Computed values

With PBEsol on HSE06 geometries, we obtain for C on As's site next to a vacancy of As in zinc-blende GaAs (F-43m) (charge -1, spin 1/2, about C1 symmetry, nucleus: As with 4 Ga at 2.44 to 2.49 Å, 2.49 Å from the atom with the most spin) (remark: this charge is never the stable one) a quadrupole coupling eQVzz/h of ⁷⁵As of 26.1 MHz and a net spin on the atom (in its Voronoi cell) of 0.053 electrons.